Calculations on CsLiMgS<sub>2</sub>(100) (space group I-4m2) (film thickness 6.2 Å) with hybrid DFT (HSE06) yield a calculated energy gap of 2.5 eV.
With EV93, we obtain for YScCSe(11-20) (space group R3m) (film thickness 5.4 Å) an E<sub>vac</sub> − E<sub>CBM</sub> of 2.6 eV.